Computed values

## Ba3GeO5 (I4/mcm), neutral barium monovacancy (10-fold site), 36-atom host supercell
LDA results
total spin moment ms of the cell: 2 μ_B
largest local magnetic moment (spin contribution): 0.438 μ_B